hexagonal diamond Sn in P63/mmc, (0001) surface, 15.2 Å film, hydrogen-capped; DFT (PBEsol) (remark: doubtful); density of states within about 0.2 eV of the Fermi level 0.025 states/eV per atom
RhPd2(0001) surface in #164, 6.7 Å film; DFT (LDA); density of states within about 0.2 eV of the Fermi level 2.155 states/eV per atom
CuAl3 in P4/mmm, (110) surface, 7.9 Å film; DFT (PBEsol) (remark: doubtful: the k-mesh, or the interpolation on it, may be too coarse); density of states within about 0.2 eV of the Fermi level 0.422 states/eV per atom
Ni3Fe, slab cut parallel to the (111) plane, about 8 Å thick, with Co for the outermost Ni; revPBE; density of states within about 0.2 eV of the Fermi level 0.933 states/eV per atom; largest spin moment on one atom 2.842 μB
ordered Zr0.2Ti0.8N in #87; LDA (VWN); density of states within about 0.2 eV of the Fermi level 0.430 states/eV per atom
GeSiCSn in P3m1; PBE+rVV10L; density of states within about 0.2 eV of the Fermi level 0.070 states/eV per atom
FeB-type hafnium monosilicide(010) surface, 9.4 Å film; PW91 (remark: doubtful); density of states within about 0.2 eV of the Fermi level 0.333 states/eV per atom
PtSTe in #156; DFT (LDA); density of states within about 0.2 eV of the Fermi level 0.283 states/eV per atom; mean Fermi velocity 5.028 10⁵ m/s
NbCrC in #129; DFT (r2SCAN); density of states within about 0.2 eV of the Fermi level 0.523 states/eV per atom
PaPt3(0001) surface in #194, 10.1 Å film; DFT (LDA); density of states within about 0.2 eV of the Fermi level 0.713 states/eV per atom
PtCu2 in C2/m, (100) surface, 4.0 Å film; DFT (PBEsol) (remark: doubtful); density of states within about 0.2 eV of the Fermi level 0.694 states/eV per atom
oP10-iron tetraboride; DFT (PBE); density of states within about 0.2 eV of the Fermi level 0.329 states/eV per atom
CrB-type calcium monosilicide(100) surface in #63, 4.5 Å film; DFT (PBEsol); density of states within about 0.2 eV of the Fermi level 1.173 states/eV per atom
hcp silver(0001) surface in #194, 4.7 Å film; DFT (r2SCAN); density of states within about 0.2 eV of the Fermi level 0.281 states/eV per atom
MoSi2C3 in #44; DFT (PBE); density of states within about 0.2 eV of the Fermi level 0.449 states/eV per atom
ordered W0.5Mo0.5N(11-20) surface in #187, 5.7 Å film; r²SCAN+rVV10; density of states within about 0.2 eV of the Fermi level 0.291 states/eV per atom
body-centered cubic tantalum(110) surface, 16.3 Å film; DFT (PBEsol); density of states within about 0.2 eV of the Fermi level 1.277 states/eV per atom
LaGaSb2(110) surface in #20, 12.8 Å film; DFT (r2SCAN); density of states within about 0.2 eV of the Fermi level 0.371 states/eV per atom
Ni2AgSn in Fm-3m, (110) surface, 6.5 Å film; DFT (PBEsol); density of states within about 0.2 eV of the Fermi level 0.643 states/eV per atom
TiNbGe2Si2(100) surface in #5, 4.3 Å film; DFT (PBE); density of states within about 0.2 eV of the Fermi level 0.484 states/eV per atom
L10 PdAu in P4/mmm, (110) surface, 12.0 Å film; DFT (PBE) (remark: doubtful); density of states within about 0.2 eV of the Fermi level 0.710 states/eV per atom
Al3Ag in #221; PBE+D3; density of states within about 0.2 eV of the Fermi level 0.336 states/eV per atom; mean Fermi velocity 13.13 10⁵ m/s
tetragonal tungsten disilicide(110) surface, 11.4 Å film; DFT (PBE); density of states within about 0.2 eV of the Fermi level 0.509 states/eV per atom
bcc niobium(001) surface, 6.6 Å film; revPBE; density of states within about 0.2 eV of the Fermi level 1.791 states/eV per atom